Computed values

* NbV2C in Cmcm, (010) surface: r2SCAN work function 4.4 eV
* Pt2Al3Si in Pn-3m, (111) slab: RPBE DFT-RPBE CH3 adsorption energy 0.14 eV
* Mn2TcO6 in P-31m: r2SCAN atomic volume 10 Å^3/atom
* Y2CdS4 in I-4m2, (114) slab: r2SCAN surface energy γ 0.6 J m⁻²
* Hf5NbC6 in C2/m: r2SCAN K_0 258 GPa
* TiMn2Rh in P4/mmm: r2SCAN volumetric mass density 7.49 g/cm^3, energy relative to competing phases 41 meV per atom, cohesive energy of the solid 4.56 eV per atom, DOS at the Fermi level 0.59 per eV per atom
* MnScThO5 in P-1: r²SCAN+U computed minimum direct energy gap 1.90 eV
* Li5AsH2 in Cmmm: r²SCAN+rVV10 atomic volume 12 Å^3/atom